DFT results

compound, space group, method, result
CuNiGaF6, "P-31c, trigonal", r²SCAN+U, rigidity modulus 12.4 GPa; Young's modulus of elasticity 35.1 GPa; Poisson ratio 0.42; ρ 4.78 g/cm^3; inverse volume compressibility 63.4 GPa; elastic anisotropy index Aᵁ 6.9
La3FeO7, Cmcm, r²SCAN+U, lanthanum 5d occupation number per atom 1.1; La 5d-band center vs. EF (occupied states) -2.19 eV; lanthanum 4f occupation number per atom 0.2; La 4f-band center vs. EF (occupied states) -1.24 eV; iron 3d occupation number per atom 5.6; Fe 3d-band center vs. EF (occupied states) -5.36 eV
Rb2TlCo2F7, "Imm2, orthorhombic", r²SCAN+U, formation enthalpy -2.53 eV atom⁻¹
Ba2Pd4In3Bi, P-4m2, r2SCAN meta-GGA, color coordinate L* 84; color coordinate a* -1; b* 23; chroma in the CIE L*a*b* colour space 23
CaCdSn, "P-62m, hexagonal", r2SCAN meta-GGA, elastic modulus c11 85.7 GPa; elastic modulus c12 26.2 GPa; elastic modulus c13 30.0 GPa; elastic modulus c33 87.7 GPa; elastic modulus c44 35.6 GPa
Nb4Rh3Ir, "Pmmm, orthorhombic", r2SCAN meta-GGA, "absorption cross section per particle volume (C_abs/V) for a small sphere immersed in water, 400 to 700 nm 9.3 μm²/μm³; absorption cross section per particle volume (C_abs/V) for a small sphere immersed in water, 700 to 1350 nm 5.3 μm²/μm³"
double perovskite Eu2HoTaO6, -, r2SCAN meta-GGA, average atomic basin volume of europium from Bader analysis 17.5 Å^3; average atomic basin volume of holmium from Bader analysis 12.6 Å^3; average atomic basin volume of tantalum from Bader analysis 9.1 Å^3; average atomic basin volume of oxygen from Bader analysis 13.6 Å^3
AsS2, "P21, monoclinic", r²SCAN+rVV10, elastic modulus c46 -1.3 GPa